First-principles data

one-shot HSE06 on r2SCAN+rVV10 orbitals and geometries run on free-standing wurtzite (P6_3mc) ZnO(0001) slab with 6 cation layers, (2×2) cell, NH₂⁻(ads) on the (+) face, H⁺(ads) on the (−) face, 4 of each per 36 Å² (remark: not checked against measurements; some molecules are loosely bound and turn easily; sensitive to the arrangement of H; the k-mesh can miss a band edge) finished: χ (bulk CBM, P⁺ surface) = 2.58 eV, EA (bulk band edge, negative polar face) = 2.69 eV
optB88-vdW//rev-vdW-DF2 run on decomposition of BH₃* to BH₂* + H* over Mo(110) in the presence of coadsorbed cyclopentadienyl (Cp) at 2.3 nm⁻², A = 1.75 nm² (remark: the same calculation in rev-vdW-DF2 missed its lab check on clean surfaces' barriers; the barrier may be too high, as the path starts above the reactants' lowest state; any barrier to entering the layer is left out) finished: transition-state energy relative to the gas-phase reactant = -2.48 eV
HSE06 run on GaAlSb2 in P-4m2, Co on Al's site, an ordered alloy (remark: this method missed its lab check) finished: highest stable charge state = 0.00 e, lower limit of the stable charge states = -1 e
HSE06-D3(BJ) on r2SCAN+rVV10 geometries run on one Br atom on free-standing graphene with one O_4V_2 centre (a divacancy whose 4 rim atoms are O) (remark: barely checked against measurements) finished: adsorption energy E_ads at the most favourable site (referenced to the free atom, positive means bound) = 1.18 eV, deepest-site binding energy relative to ½ Br₂ (negative if favourable) = -0.03 eV, energy of the deepest site relative to adsorption on the pristine sheet = -0.60 eV